DFT results

NiB8 [C2/m] by r²SCAN => formation energy from the elements 0.03 eV/atom
Ag2Se [No. 12] by r²SCAN => total magnetic moment per atom 0.00 μB/atom
Ti2Te3 [Pbcn] by r2SCAN+rVV10 => B0 60 GPa
Al2CaP2Te [No. 160] by AFQMC on cohesion (with the RPA's size correction) => AFQMC atomization energy per atom 3.96 eV/atom, correlation share of E_coh 39 %
ordered MgTe0.25Se0.75 [No. 160] by r2SCAN+rVV10 => B0 47 GPa
CaHg2O3 [C2/m] by r²SCAN => calculated direct gap Eg^dir 1.71 eV
N6NiSc2Ti3 [No. 12] by r²SCAN => B0 230 GPa
Li5AsH2 [Cmmm] by r2SCAN+rVV10 => mean atomic volume 11.7 Å3/atom